Calculated properties

Calculations on VNiPt4 (space group C2/m) with r2SCAN meta-GGA yield a N_3d(EF) of V in states/(eV·V atom) of 1.35, a N_3d(EF) of Ni in states/(eV·Ni atom) of 1.30 and a N_5d(EF) of Pt in states/(eV·Pt atom) of 0.57.
Calculations on orthorhombic In5Te (space group Cmmm) with r2SCAN meta-GGA yield a N_5s(EF) of In in states/(eV·In atom) of 0.10, a N_5p(EF) of In in states/(eV·In atom) of 0.33, a N_5s(EF) of Te in states/(eV·Te atom) of 0.049 and a N_5p(EF) of Te in states/(eV·Te atom) of 0.29.
Calculations on hexagonal Ba2Mg12Pt7 (space group P-6) with r2SCAN meta-GGA yield a N_5d(EF) of Ba in states/(eV·Ba atom) of 0.56 and a N_5d(EF) of Pt in states/(eV·Pt atom) of 0.11.
With r²SCAN+rVV10, we obtain for K5BaZrAs4 (space group Cc) a N_5d(EF) of Ba in states/(eV·Ba atom) of 0.23, a N_4d(EF) of Zr in states/(eV·Zr atom) of 0.059, a N_4s(EF) of As in states/(eV·As atom) of 0.002 and a N_4p(EF) of As in states/(eV·As atom) of 1.67.
Calculations on orthorhombic Sr3SnN (space group Cmmm) with r²SCAN+rVV10 yield a N_4d(EF) of Sr in states/(eV·Sr atom) of 0.051, a N_5s(EF) of Sn in states/(eV·Sn atom) of 0.022, a N_5p(EF) of Sn in states/(eV·Sn atom) of 0.12 and a N_2p(EF) of N in states/(eV·N atom) of 0.028.
Calculations on NiPd2Ag (space group P4/mmm) with r2SCAN meta-GGA yield a N_3d(EF) of Ni in states/(eV·Ni atom) of 1.14, a N_4d(EF) of Pd in states/(eV·Pd atom) of 0.38 and a N_4d(EF) of Ag in states/(eV·Ag atom) of 0.058.
Calculations on Ba2Cu5Al5 (space group Amm2) with r2SCAN meta-GGA yield a N_5d(EF) of Ba in states/(eV·Ba atom) of 0.58, a N_3d(EF) of Cu in states/(eV·Cu atom) of 0.066 and a N_3p(EF) of Al in states/(eV·Al atom) of 0.28.
Calculations on tetragonal Y2CuAg3 (space group P4mm) with r2SCAN meta-GGA yield a N_4d(EF) of Y in states/(eV·Y atom) of 0.65, a N_3d(EF) of Cu in states/(eV·Cu atom) of 0.043 and a N_4d(EF) of Ag in states/(eV·Ag atom) of 0.024.
Calculations on monoclinic Pu2MnSi2 (space group C2/m) with r2SCAN meta-GGA yield a N_6d(EF) of Pu in states/(eV·Pu atom) of 0.30, a N_5f(EF) of Pu in states/(eV·Pu atom) of 1.25, a N_3d(EF) of Mn in states/(eV·Mn atom) of 0.29 and a N_3p(EF) of Si in states/(eV·Si atom) of 0.19.
Calculations on orthorhombic ZrZnGaAl (space group Pmmm) with r2SCAN meta-GGA yield a N_4d(EF) of Zr in states/(eV·Zr atom) of 0.50, a N_3d(EF) of Zn in states/(eV·Zn atom) of 0.010, a N_4s(EF) of Ga in states/(eV·Ga atom) of 0.010, a N_4p(EF) of Ga in states/(eV·Ga atom) of 0.13 and a N_3p(EF) of Al in states/(eV·Al atom) of 0.12.
Calculations on orthorhombic Sr3Mg2Zn9 (space group Immm) with r2SCAN meta-GGA yield a N_4d(EF) of Sr in states/(eV·Sr atom) of 0.72 and a N_3d(EF) of Zn in states/(eV·Zn atom) of 0.005.
With r2SCAN meta-GGA, we obtain for LaIn3 (space group I4/mmm) a N_5d(EF) of La in states/(eV·La atom) of 0.90, a N_4f(EF) of La in states/(eV·La atom) of 0.082, a N_5s(EF) of In in states/(eV·In atom) of 0.066 and a N_5p(EF) of In in states/(eV·In atom) of 0.37.
Calculations on orthorhombic BaAg3 (space group Pnma) with r2SCAN meta-GGA yield a N_5d(EF) of Ba in states/(eV·Ba atom) of 0.55 and a N_4d(EF) of Ag in states/(eV·Ag atom) of 0.028.
With r²SCAN+U, we obtain for orthorhombic CaYMn2O6 (space group Pmn21) a N_3d(EF) of Ca in states/(eV·Ca atom) of 0.007, a N_4d(EF) of Y in states/(eV·Y atom) of 0.015, a N_3d(EF) of Mn in states/(eV·Mn atom) of 0.38 and a N_2p(EF) of O in states/(eV·O atom) of 0.090.
Calculations on rhombohedral Fe3Al13 (space group R3c) with r2SCAN meta-GGA yield a N_3d(EF) of Fe in states/(eV·Fe atom) of 0.87 and a N_3p(EF) of Al in states/(eV·Al atom) of 0.21.
With r²SCAN+rVV10, we obtain for La5Ga4SnSb10 (space group P1) a N_5d(EF) of La in states/(eV·La atom) of 0.079, a N_4f(EF) of La in states/(eV·La atom) of 0.041, a N_4s(EF) of Ga in states/(eV·Ga atom) of 0.010, a N_4p(EF) of Ga in states/(eV·Ga atom) of 0.051, a N_5s(EF) of Sn in states/(eV·Sn atom) of 0.008 and a N_5p(EF) of Sn in states/(eV·Sn atom) of 0.042.
With r2SCAN meta-GGA, we obtain for cubic Ba3CaPt (space group Pm-3m) a N_5d(EF) of Ba in states/(eV·Ba atom) of 0.62, a N_3d(EF) of Ca in states/(eV·Ca atom) of 0.52 and a N_5d(EF) of Pt in states/(eV·Pt atom) of 0.043.
With r2SCAN meta-GGA, we obtain for RuAl12 (space group Im-3) a N_4d(EF) of Ru in states/(eV·Ru atom) of 0.35 and a N_3p(EF) of Al in states/(eV·Al atom) of 0.16.
With r2SCAN meta-GGA, we obtain for hexagonal TmZnAl (space group P63/mmc) a N_5d(EF) of Tm in states/(eV·Tm atom) of 1.17, a N_3d(EF) of Zn in states/(eV·Zn atom) of 0.027 and a N_3p(EF) of Al in states/(eV·Al atom) of 0.42.
With r2SCAN meta-GGA, we obtain for cubic Ba2BiIrO6 (space group Fm-3m) a N_5d(EF) of Ba in states/(eV·Ba atom) of 0.088, a N_6s(EF) of Bi in states/(eV·Bi atom) of 0.003, a N_6p(EF) of Bi in states/(eV·Bi atom) of 0.059, a N_5d(EF) of Ir in states/(eV·Ir atom) of 2.28 and a N_2p(EF) of O in states/(eV·O atom) of 0.25.
With r2SCAN meta-GGA, we obtain for tetragonal Ta3Sb (space group P4/mmm) a N_5d(EF) of Ta in states/(eV·Ta atom) of 0.58, a N_5s(EF) of Sb in states/(eV·Sb atom) of 0.025 and a N_5p(EF) of Sb in states/(eV·Sb atom) of 0.073.
Calculations on monoclinic ZnSc6Se3S2 (space group C2/m) with r2SCAN meta-GGA yield a N_3d(EF) of Zn in states/(eV·Zn atom) of 0.020, a N_3d(EF) of Sc in states/(eV·Sc atom) of 0.61, a N_4p(EF) of Se in states/(eV·Se atom) of 0.070 and a N_3p(EF) of S in states/(eV·S atom) of 0.037.
Calculations on tetragonal Zr2Ni9Ga (space group P4/mmm) with r2SCAN meta-GGA yield a N_4d(EF) of Zr in states/(eV·Zr atom) of 0.12, a N_3d(EF) of Ni in states/(eV·Ni atom) of 0.45, a N_4s(EF) of Ga in states/(eV·Ga atom) of 0.017 and a N_4p(EF) of Ga in states/(eV·Ga atom) of 0.070.
With r2SCAN meta-GGA, we obtain for trigonal Y7Co6Sn23 (space group P-3m1) a N_4d(EF) of Y in states/(eV·Y atom) of 0.26, a N_3d(EF) of Co in states/(eV·Co atom) of 0.52, a N_5s(EF) of Sn in states/(eV·Sn atom) of 0.032 and a N_5p(EF) of Sn in states/(eV·Sn atom) of 0.14.